First-principles data

Calculations on HCOOH* → HCOO* + H* on Mo(110) precovered with 5.3 Br/nm² (1.12 nm² surface supercell) with harmonic transition-state theory on optB88-vdW//rev-vdW-DF2 (remark: the same calculation in rev-vdW-DF2 missed its lab check on clean surfaces' barriers; the layer rearranges into a higher form than its reference, and a lower one may exist) yield a base-10 logarithm of the forward reaction rate constant in s⁻¹ at 200 °C of 10.5, a base-10 logarithm of the forward reaction rate constant in s⁻¹ at 300 °C of 11.2, a base-10 logarithm of the forward reaction rate constant in s⁻¹ at 400 °C of 11.6 and a log10 of the reverse rate constant in s⁻¹ at 300 °C, per site at unit coverages of 0.3.
Calculations on N on O's site next to W on In's site in InGaZnO4 [P2/m] (with its cations ordered, in its lowest form at each charge) with DD-r²SCAN (remark: not checked against measurements) yield an ε(+1/+2) − E$_v$ of 2.88 eV, a pressure coefficient of the (+2/+1) transition level relative to the valence band maximum of -23 meV/GPa and a d[E$_C$ − ε(+2/+1)]/dP of 46 meV/GPa.
With r²SCAN with HSE06 band edges, we obtain for a P$_{\mathrm{Te}}$ center in α-TeO$_2$ (μ$_i$ = μ$_i$(pure element) for every species) (remark: not checked against measurements) a formation energy with the Fermi level at midgap of -2.53 eV and a most stable charge state with the Fermi level at midgap of 1 e.
Calculations on substitutional La on the Ba site at the 180° domain wall lying in the (100) plane of tetragonal BaTiO$_3$ (SrTiO$_3$-clamped a and b axes, net charge +1 on the defect, crystal coordinates (0, 0, 0) in the non-polar parent cell, defect density on the wall 1 per 65 Å², wall moving as a whole flat front) with HSE06 on r²SCAN+rVV10 geometries (remark: not checked against measurements; the defect partly reverses its neighbours; uncorrected for its images' field, which can attract the wall; may not be converged with the cell's length) yield an E$_a$ for the wall step through the defect, easier direction of 0.289 eV, a barrier to the wall stepping through the defect in the less favourable direction of 0.407 eV, a highest overall energy barrier for domain-wall motion past the defect in the easier direction of 0.414 eV and an overall barrier to wall passage through the defect, higher-barrier direction of 0.415 eV.
Calculations on the transition state of the gas-phase reaction Ru(C2H5)Cp(CO) + C6H5OH → RuH(OC6H5)(C2H5)Cp(CO) (singlet path; second reactant: a molecular model of a phenolic hydroxyl; surface modeled: an oxidised carbon mask, or a resist) with ωB97X-D3(BJ) yield a length of the breaking H–O bond of 1.46 Å, an order of the breaking hydrogen-oxygen bond from Mayer analysis of 0.24, a length of the developing ruthenium–hydrogen bond of 1.59 Å, a Mayer bond order between the bond-forming Ru and H atoms of 0.63, a length of the developing ruthenium–oxygen bond of 2.14 Å and a Mayer bond order between the bond-forming Ru and O atoms of 0.45.
Calculations on an ordered monolayer of the alkyne C6H10 (Si-H* + R-C≡CH → Si-CH=CHR*, R = butyl) on Si(111), with one H on each top Si atom (3.13 molecules per nm², 2 per cell) with r²SCAN+rVV10 on rev-vdW-DF2 geometries (remark: this kind of calculation missed its lab check; such changes were mostly too negative) yield a ΔΦ (vacuum level shift, no band bending) of -0.84 eV.
Calculations on an O atom (bonded to 3 Zn; to 1 Ga and 3 Zn without the defect; 3.46 Å from the defect) at an O vacancy (charge +2; the missing O was bonded to 1 In, 1 Ga and 1 Zn; nearest metals Zn at 2.4 Å, In at 2.9 Å, Ga at 3.2 Å, Ga at 3.3 Å and Ga at 3.4 Å) in amorphous In-Ga-Zn oxide (In:Ga:Zn = 1:3:2) with DFT-r2SCAN (remark: not checked against measurements; a learned potential made the glass; without the cell's charged background, about 0.2 eV higher per unit of positive charge; with the core hole its sign may differ) yield an initial-state O 1s core-level binding energy shift relative to the O average in the defect-free film of -0.08 eV and an initial-state contribution to the O 1s binding energy shift, referenced to the same atom with no defect present of 0.24 eV.
Calculations on the fcc Cu(001)/C/fcc Cu(001) junction with 7 C atoms per nm² (bottom-to-top order, close-packed directions parallel) with DFT-r2SCAN (remark: an idealized interface) yield a σ$_{Bader}$(C) of -3.6 e/nm².
With r²SCAN+rVV10, we obtain for initially bare Al(110), after adsorbing 1.1 N per nm² (0.90 nm² cell) a mean Bader charge of added N bonded to 4 Al of -2.62 e and a mean N-Al bond length for added N bonded to 4 Al of 1.908 Å.
With r²SCAN+rVV10, we obtain for Mo_3 supported on the 0.5 ML (2×1) phase of O chemisorbed in the threefold hollows of W(110) (lowest-energy configuration found, surface reaction allowed) (remark: this method missed its lab check; it reacts with the surface, and a lower structure may well be missing) a −E$_{form}$ per atom of the adsorbed cluster, relative to isolated adatoms (positive = stable) of 1.49 eV, a ΔE per atom relative to bulk metal of 0.87 eV and an energy released per atom on forming the adsorbed cluster from free gas-phase atoms (positive if exothermic) of 5.12 eV.
With r²SCAN+rVV10 on rescaled rev-vdW-DF2 geometries, we obtain for C_Si in NiSi$_2$(111) (Si-terminated, top-plane site) (C displaced from the lattice site after relaxation) (remark: the same calculation in rev-vdW-DF2 missed its lab check on pure metals) a substitution energy E$_{subst}$ with CH$_4$ gas minus 2 H$_2$ as the C source and solid Si as the Si sink of 4.73 eV.
Calculations on the reaction AlH2(hfac)* → AlH(hfac)* + H* on Rh(111) (hfac: hexafluoroacetylacetonate) with optB88-vdW//rev-vdW-DF2 (remark: this method puts whole depositions too far uphill) yield an energy of reaction with all species adsorbed separately of -0.73 eV.
Calculations on dissolved Cu in Ti$_2$N [No. 136] (rich limits from the elemental reference phases or the onset of spontaneous vacancy formation, neglecting secondary compound phases) with RPBE on r²SCAN geometries (remark: not checked against measurements) yield a Ti-rich equilibrium activation enthalpy of interstitial diffusion, with its most stable site as the zero of energy of 0.78 eV and a N-rich equilibrium activation enthalpy of interstitial diffusion, with its most stable site as the zero of energy of 2.35 eV.
Calculations on the reaction PH3(g) → PH2* + H* (dissociative adsorption) at the two atoms of one dimer (bare Si and bare Si) on adsorbate-free Si(001)-(2×1) with one P atom immediately below the reaction site (surface cell area 2.36 nm²) with rev-vdW-DF2//r²SCAN+rVV10 (remark: not checked against measurements; the adsorbed state is at another site) yield an adsorption energy prior to reaction, negative for binding of -1.12 eV.
With r²SCAN+rVV10, we obtain for an antiparallel bilayer of HfSe2 sliding from AbC AcB to AbC BaC stacking (under a vertical pressure of 1 GPa, sites lettered from the bottom, anions in capitals) (remark: this method missed its lab check) a shear DW width (FK model) of 3.86 nm.
Calculations on the gas-phase reaction GaH2(NHMe) → GaH3 + HN=CH2 with transition-state theory on CCSD(T)//PBE0-D3(BJ) (remark: not checked against measurements) yield a log10 k$_{uni}$ (s⁻¹) in the high-pressure limit at 200 °C of -5.3, a log10 k$_{uni}$ (s⁻¹) in the high-pressure limit at 300 °C of -2.1 and a log10 k$_{uni}$ (s⁻¹) in the high-pressure limit at 400 °C of 0.2.
Calculations on the reaction Ir(EtCp)(chd)* → Ir(chd)* + (EtCp)* on Ir(111) precovered with 1.2 (EtCp) per nm² (1.61 nm² cell, chd: 1,3-cyclohexadiene) with rev-vdW-DF2 (remark: this method missed its lab check on clean surfaces' barriers; DFT didn't follow the whole path; the saddle is mainly another motion than the bond's breaking; the clean surface's value is doubtful) yield a transition-state destabilisation relative to the clean surface, both energies referenced to the gas (positive = less stable) of 0.57 eV.
With DD-PBE0 on HSE06 geometries, we obtain for the N$_{\mathrm{O}}$–H$_{\mathrm{i}}$ complex in α-quartz SiO$_2$ (charge -1, spin 1/2, about C1 symmetry, nucleus: Si with 4 O at 1.59 to 1.62 Å, 3.85 Å from the atom with the most spin) (remark: this charge is never the stable one) a Voronoi spin population of the atom of 0.011 electrons.
With DFT-HSE06, we obtain for B2 ScAg [Pm-3m] (remark: not checked against measurements) an A$_{FS}$ (sum of spin-up and spin-down) of 32.5 Å⁻², an average carrier speed at the Fermi level of 7.43 ×10⁵ m/s and a Fermi-level DOS per atom of 0.560 states/(eV atom).
With PBE0-D3(BJ)//ωB97X-D3(BJ), we obtain for gas-phase Si$_2$H$_6$ activation by Ru(CH$_2$CHCHCH$_2$)(CO)$_2$ through oxidative addition to yield Ru(CH$_2$CHCHCH$_2$)(SiH$_3$)$_2$(CO)$_2$ (remark: the same calculation in ωB97M-V missed its lab check on transition metals' reaction enthalpies; the bond is only partly broken in the product) a ΔH$_{rxn}$ at 298 K of -140.5 kJ mol⁻¹.
With HSE06 ΔSCF, we obtain for a Si atom (bonded to 3 N at 1.79 to 2.07 Å; 3.5 Å from the defect's centre; 6.2 Å into the amorphous Si3N4 from the interface) at an N vacancy (charge -3; 4.6 Å into the amorphous Si3N4 from the interface) in a stack of SiO$_2$/Si$_3$N$_4$ (remark: atoms' shifts narrowly missed their lab check; one small model of the interface; atoms move off their sites; the frozen core made Si's shifts 12% too large in test molecules; not converged with the cell's size) a Si 2p BE shift vs. the same atom without the defect of -3.25 eV.
Calculations on the reaction O-H* + SiMe2(nBu)(NMe2) → O-SiMe2(nBu)* + HNMe2 (SiMe2(nBu)(NMe2) = butyl(dimethylamino)dimethylsilane) on a-HfO$_2$ (6.7 OH/nm²) (1.19 nm² surface unit cell) with optB88-vdW//r²SCAN+rVV10 (remark: r2SCAN+rVV10 missed its lab check on barriers; one patch of a glass that a learned potential made) yield a transition-state energy relative to the separated reactants of -0.48 eV.
Calculations on the reaction of BCl$_3$ with NH$_3$ to form BCl$_2$NH$_2$ and HCl in the gas phase with ωB97X-D3(BJ) yield a ΔS$_{rxn}$ at 298 K and 1 bar of -1.4 J/(mol K) and a change in zero-point energy on reaction of -2.8 kJ mol⁻¹.
Calculations on the Hf$_{\mathrm{In}}$–V$_{\mathrm{In}}$ complex in bixbyite In$_2$O$_3$ (defect charge -2, sites: In (6 × O at 2.18 Å) and In (6 × O at 2.13–2.23 Å)) with DFT-r2SCAN yield a Bader atomic charge at a single O site (distance to defect centre: 3.1 Å) of -1.25 e, a Bader atomic charge at a single O site (distance to defect centre: 3.2 Å) of -1.32 e, a Bader atomic charge at a single O site (distance to defect centre: 3.7 Å) of -1.32 e, a q$_{Bader}$(O) averaged over 2 atoms 3.9 Å from the defect center of -1.25 e, a q$_{Bader}$(In) averaged over 2 atoms 4.4 Å from the defect center of 1.93 e and a Bader atomic charge at a single In site (distance to defect centre: 5.0 Å) of 1.93 e.
Calculations on the reaction Mo(NH3)(Cp)* → Mo(NH2)(Cp)* + H* on Mo/N-terminated β-Mo2N(001) with r²SCAN+rVV10//rev-vdW-DF2 (remark: this method puts whole depositions too far uphill) yield an energy of reaction with all species adsorbed separately of -1.47 eV.
With r²SCAN+rVV10, we obtain for ZrCl4 adsorbed on bare rutile SnO2(110) (coverage 0.78 per nm², reacted: split into ZrCl3 (on O and Sn) and Cl (on Sn), 1 Zr-Cl bond opened) (remark: not checked against measurements; depends on the slab's thickness; other products may be lower) a reactive chemisorption energy, gas-phase reference (negative = exothermic) of -4.21 eV.
With RPBE//rev-vdW-DF2, we obtain for Ru(C2H5)Cp(CO)2 adsorbed on Ru(10-15) (remark: the same calculation in rev-vdW-DF2 missed its lab check) an adsorption energy (negative values indicate binding) of -0.69 eV and a formation energy ΔE$_f$ with respect to solid ruthenium and gaseous CH$_4$, H$_2$O and H$_2$ of 11.42 eV.
Calculations on gaseous CF3CO (name: trifluoroacetyl radical) with ωB97M-V without VV10//ωB97X-D3(BJ) (remark: not checked against measurements) yield a mean electronic polarisability at zero frequency of 4.64 Å^3.
With CCSD(T)//ωB97X-D3(BJ), we obtain for the gas-phase dissociative electron attachment e⁻ + BMe2Br → BMeBr⁻ + CH3 (remark: not checked against measurements) a thermodynamic threshold (T = 0 K) of 3.54 eV.
With DFT-HSE06, we obtain for O-vacancy defect near the interface of an amorphous Al$_2$O$_3$ film on amorphous InGa$_3$Zn$_2$O$_8$ (0.8 Å into the amorphous InGa3Zn2O8 from interface 2, total charge 0, reaction: the O vacancy + H2 → 2 H on its cations) (remark: one path at one site in one model; not checked against measurements) a reverse barrier of 1.45 eV.
With r²SCAN+rVV10, we obtain for Mg adatom on freestanding h-BN monolayer with a one-ring, six-atom pore, 6 rim atoms each bonded to one H (at the energy maximum along the penetration reaction coordinate) a distance from the sheet's mid-plane of 0.04 Å, a Q$_B$(Mg) of 0.88 e, a μ_Mg (Hirshfeld) of 0.13 Bohr magnetons, a total magnetic moment of 0 Bohr magnetons, a minimum Mg–N distance of 2.22 Å and a minimum Mg–B distance of 2.44 Å.
Calculations on F⁻ attack in aqueous solution that breaks the Si–Si bond of SiH(OH)-Si on a (100)-type edge of a ten-atom silicon cage passivated with hydrogen (associative attack at 1 molar etchant, with 3 more water molecules included explicitly) with ωB97M-V/C-PCM//B3LYP-D4 (remark: this method missed its lab check) yield a ΔG$_{RC}$ relative to isolated reactants (T = 25 °C) of 19.1 kJ mol⁻¹, an activation free energy from the separated reactants to the first transition state (Si–F bond formation) at 25 °C of 44.3 kJ mol⁻¹, a Gibbs free energy of the first intermediate (adduct) relative to the separated reactants at 25 °C of 23.2 kJ mol⁻¹, a second-intermediate free energy referenced to the free reactants (bond broken, entering group bonded to the centre, 25 °C) of 23.1 kJ mol⁻¹, a G$_{rel}$ of the 3rd TS (H transfer, T = 25 °C, zero at separated reactants) of 35.0 kJ mol⁻¹ and a ΔG$_{PC}$ relative to isolated reactants (T = 25 °C) of -43.7 kJ mol⁻¹.